Simulation summary

Formula; Symmetry; Functional; Remark; Result
GdAgS2; I4_1md, tetragonal; LDA+U; -; net magnetic moment 1.8 μB/atom
CdHfSiO5; C2/c; MACE-MPA-0 (machine-learned potential); without LO-TO splitting; highest zone-center phonon frequency 938 cm-1